DFT results

With transition-state theory on HSE06-D3(BJ)//r2SCAN+rVV10, we obtain for the reaction Ru(CO)3(tmm·H)* + H2 → RuH(CO)3(tmm·H)* + H* (with that H on an atom that held the fragment) on a-SiO$_{2}$ (4.1 OH/nm²) after the reaction O-H* + Ru(tmm)(CO)$_{3}$ → O-Ru(CO)$_{3}$(tmm·H)* (lateral cell area 1.45 nm², under 10 Pa of gas) (remark: not checked against measurements; one patch of a glass that a learned potential made; the slab has a lower form; with estimated vibrations) a log10(k/s⁻¹) from the adsorbed state at 250 °C of -1.0.
With transition-state theory on optB88-vdW//r2SCAN+rVV10, we obtain for the reaction N-H* + RuO4 → N-RuO3(OH)* on amorphous Si3N4 with 4.3 F and 4.3 NH per nm² (1.16 nm² cell, gas at 10 Pa) (remark: r2SCAN+rVV10 missed its lab check on sticking probabilities; a lower path may exist; its edge-sharing tetrahedra may be unusually reactive; one patch of a glass that a learned potential made; the slab has a lower form; with estimated vibrations) a log10(k/s⁻¹) from the adsorbed state at 250 °C of -6.7.
Calculations on the reaction O-H* + HfCl4 → O-HfCl3* + HCl at a full inhibitor layer of hexanethiol (bound by HexSH + OH* → C6H13S* + H2O; 4.2 per nm²) on amorphous HfO$_{2}$ with 6.7 OH/nm² (lateral cell area 1.19 nm², under 10 Pa of gas) with transition-state theory on ωB97M-V//r2SCAN+rVV10 (remark: not checked against measurements; from a constrained structure, not a true saddle; one patch of a glass that a learned potential made; the true top may be higher; with estimated vibrations) yield a log10(k/s⁻¹) from the adsorbed state at 250 °C of 0.6.
Calculations on the reaction Hf(NMe2)4 → Hf(NMe2)3* + NMe2* (Hf(NMe2)4 = tetrakis(dimethylamido)hafnium) at a full inhibitor layer of hexanethiol (bound by HexSH → C6H13S* + ½ H2; 5.7 per nm²) on pristine Ru(0001) (lateral cell area 1.57 nm², under 10 Pa of gas) with transition-state theory on rev-vdW-DF2//r2SCAN+rVV10 (remark: not checked against measurements; from a constrained structure, not a true saddle; the inhibitors move aside, over an unknown barrier; with estimated vibrations) yield a log10(k/s⁻¹) from the adsorbed state at 250 °C of -77.2.